Q: What does HSE12 give for IrSbP (P21/c)?
A: The calculated energy gap is 1.62 eV.

Q: What does r2SCAN+SOC give for MgCdSe2 (P-4m2)?
A: The calculated energy gap is 1.92 eV.

Task: estimate the hybrid DFT (HSE06) result for PbSnSeTe (R3m).
Answer: calculated energy gap 0.35 eV

Task: estimate the hybrid DFT (HSE06) result for TiSi2C3 (P3m1).
Answer: calculated energy gap 1.94 eV

Q: What does hybrid DFT (HSE06) give for CdZn4Se3Te2 (R3m)?
A: The calculated energy gap is 0.87 eV.

Q: What does DD-r2SCANH+SOC give for Rb2ZrCl2I4 (C2/m) ((001) biaxial strain, ε = +0.5%)?
A: The calculated energy gap is 4.03 eV.

Q: What does hybrid DFT (HSE06) give for chalcostibite CuSbS2 (Pnma)?
A: The calculated energy gap is 1.60 eV.
When it is measured, the optical gap is 1.5 eV (surface oxidised to antimony oxide, optical measurements).

Task: estimate the hybrid DFT (HSE06) result for AlB2N3 (Imm2) (P = 8 GPa).
Answer: calculated energy gap 4.47 eV

Task: estimate the rev-vdW-DF2 result for Bi2S2Se (R3m).
Answer: calculated energy gap 0.45 eV

Q: What does evGW0@r2SCAN give for Y2Ge2O7 (C2/m) ((001) biaxial strain, ε = -1%)?
A: The calculated energy gap is 6.87 eV.

Task: estimate the hybrid DFT (HSE06) result for SrNiAgGa (R3m).
Answer: calculated energy gap 0.00 eV

Task: estimate the DD-RSH-CAM result for Hf2ZrS2Se4 (C2/m).
Answer: calculated energy gap 1.35 eV

Task: estimate the hybrid DFT (HSE06) result for HfTa2V3C6 (P4/mmm).
Answer: calculated energy gap 0.00 eV

Q: What does DFT (r2SCAN) give for ScTlSnBr6 (P312) (-1.5% axial strain in the [1-100] direction)?
A: The calculated energy gap is 2.71 eV.

Task: estimate the hybrid DFT (HSE06) result for TiSnTe4 (P3m1) ((0001) biaxial strain, ε = +1.5%).
Answer: calculated energy gap 0.00 eV

Q: What does hybrid DFT (HSE06) give for Sc2AlN3 (P-3m1) ((0001) biaxial strain, ε = +2.4%)?
A: The calculated energy gap is 1.40 eV.